Simulation summary

Formula & Case & Functional & Remark & Electron-capture cross section of the -1 charge state at room temperature, direct multiphonon process [cm²] & Electron-capture cross section of the -1 charge state at 150 K, direct multiphonon process [cm²] & Electron-capture cross section of the -1 charge state at 450 K, direct multiphonon process [cm²] & Nonradiative electron capture coefficient at room temperature, direct multiphonon emission, for a center initially in charge state -1 [cm³/s] & Thermal activation energy of σ$_n$ near 300 K, electron capture at q = -1 [eV] \\
\hline
cubic Y$_2$O$_3$ & Ge substituting for Y ($\mathrm{Ge_{Y}}$), Y site in a shell of 6 O, mean radius 2.28 Å, charge states -1 and -2 with net moments of 0 μB and 1 μB respectively, the -1 state being metastable & HSE06 + one-dimensional multiphonon theory & one vibration describes it poorly; such values missed their lab check badly, and real capture can be far faster & 1.2e-19 & 9.1e-22 & 9.6e-19 & 2e-12 & 0.15 \\